Simulation summary

Compound  System  Functional  Remark  ¹⁷O NMR quadrupolar coupling parameter C_Q [MHz]
InGaZnO4 in the amorphous phase  O atom (bonded to 2 In, 1 Ga and 1 Zn; 3.70 Å from the defect) at an O vacancy (charge 0; the missing O was bonded to 2 In and 1 Zn; nearest metals In at 1.8 Å, In at 1.8 Å, Zn at 2.9 Å, Zn at 3.4 Å and Ga at 3.6 Å)  LAK on r2SCAN geometries  such values missed their lab check; a learned potential made the glass  -1.09